1. SrMgAgSn2 (space group I-4m2), +1.5% uniaxial strain along [001]: WC calculated band gap 0.0 eV
2. VGeO4 (space group I-4), -1% uniaxial strain along [001]: HSE06 lattice constant a 5.234 Å, lattice constant c 8.053 Å, density 2.824 g/cm³, mean distance to the nearest neighbour 1.748 Å, shortest distance from Ge to its first shell of neighbours 1.744 Å, longest distance from Ge to its first shell of neighbours 1.744 Å
3. Ga4NP2As (space group R3m): LDA volume 18 Å³/atom
4. gold(I) sulfide (Au2S) (space group Pn-3m): PBEsol Poisson's ratio (Hill average) 0.479, longitudinal speed of sound in a polycrystal 2.960 km/s, transverse speed of sound in a polycrystal 0.590 km/s, elastic Debye temperature 69.63 K
5. MgBe2SeS2 (space group Cc): r2SCAN (remark: without LO-TO splitting) top optical phonon 552 cm-1
6. monoclinic hafnia, at 6 GPa: EV93 calculated band gap 4.6 eV; vs measured: HfO2 (monoclinic, P21/c) at ambient pressure: band gap 5.8 eV
7. Sr2SiF8 (space group C2/m): SevenNet-l3i5 (machine-learned potential) energy of formation -3.6 eV/atom
8. Ti2Pt2NiCuAl2 (space group P-4m2): HSE06 elastic constant C33 208.3 GPa, elastic constant C44 28.65 GPa, Poisson's ratio (Hill average) 0.425, longitudinal speed of sound in a polycrystal 4.795 km/s, transverse speed of sound in a polycrystal 1.736 km/s, elastic Debye temperature 243.2 K
9. CaCd2As2 (space group P-3m1): HSE06 calculated smallest direct gap 1.111 eV
10. Ti3Mn (space group Immm): HSEsol density of states within about 0.2 eV of the Fermi level 0.445 states/eV per atom, mean Fermi velocity 4.382 10⁵ m/s
11. GaIn3BAs5 (space group Cm): MACE-MPA-0 (machine-learned potential) longitudinal speed of sound in a polycrystal 4.145 km/s, transverse speed of sound in a polycrystal 2.120 km/s, elastic Debye temperature 241.7 K
12. HgPbZn3S3Te2 (space group Cm): PBEsol (remark: doubtful) mean electronic relative permittivity 9.536, long-wavelength refractive index (mean over directions) 3.088
13. VRuIrGa (space group F-43m), at 4.5 GPa: r2SCAN volume 13 Å³/atom
14. CaAuAs (space group P-6m2), +3% uniaxial strain along [1-100]: HSE06 lowest optical phonon at the zone centre (negative if imaginary) 47.54 cm⁻¹
15. Zr3AgZn2 (space group P4/mmm), -1.6% biaxial strain in the (001) plane: r2SCAN lowest optical phonon at the zone centre (negative if imaginary) 76.34 cm⁻¹
16. zinc-blende BeS (space group F-43m), +2% biaxial strain in the (111) plane: HSE06 calculated smallest direct gap 6.464 eV
17. BaSrFe2C6 (space group Fm-3m): r2SCAN calculated band gap 0.0 eV
18. zirconium nitride bromide (ZrNBr) (space group R-3m): SCAN+rVV10 calculated smallest direct gap 2.344 eV
19. In2AlNAs2 (space group P3m1): rev-vdW-DF2 volume 22 Å³/atom
20. AgCuIn2Te4 (space group I-42m), +1% biaxial strain in the (001) plane: B3LYP calculated smallest direct gap 0.878 eV
21. Mg2Sn4Te2SSe3 (space group Cm): MACE-MPA-0 (machine-learned potential) shear modulus (Hill average) 15.14 GPa, Young's modulus (Hill average) 39.94 GPa, Poisson's ratio (Hill average) 0.319, longitudinal speed of sound in a polycrystal 3.264 km/s, transverse speed of sound in a polycrystal 1.681 km/s, elastic Debye temperature 186.7 K
22. Na2CdSnS4 (space group I-4): optB88-vdW volume 27 Å³/atom
23. Mg2CdZn2Se5 (space group R3m), on the lattice of Mg2CdZn2S5: r2SCAN mean distance to the nearest neighbour 2.403 Å, mean distance from the Se site to its 4 nearest neighbours 2.426 Å
24. Mg3Pd2Ag3 (space group P-62m): OFR2 (remark: doubtful: it includes the strain energy of another functional's geometry) energy of formation -0.3 eV/atom
25. Zr5MoSi4 (space group P4/m): LDA density of states within about 0.2 eV of the Fermi level 0.460 states/eV per atom
26. In2GaAsBi2 (space group Cm): PET-OMat-S (machine-learned potential) (remark: without LO-TO splitting) top optical phonon 137 cm-1
27. zirconium dioxide (ZrO2) (space group P42/nmc), -1% biaxial strain in the (100) plane: G0W0+BSE refractive index at 589 nm with excitons 2.348; vs measured: ZrO2 (tetragonal, P42/nmc): refractive index 2.05 (film, visible region, approximate)
28. Sr2CaNi3Si6 (space group C2/m): HSE06 energy of formation -0.6 eV/atom
29. Hf3O (space group R-3c): PET-MAD-S 1.6 (machine-learned potential) lowest optical phonon at the zone centre (negative if imaginary) 85.86 cm⁻¹
30. LaHf2CoIr (space group Cmcm): PBEsol energy of formation -0.5 eV/atom
31. MgInGaTe2S2 (space group P1): r2SCAN mean electron mass 0.22 m_e
32. Ta4CoSi (space group I422), -0.8% uniaxial strain along [110]: HSE06 volume 16 Å³/atom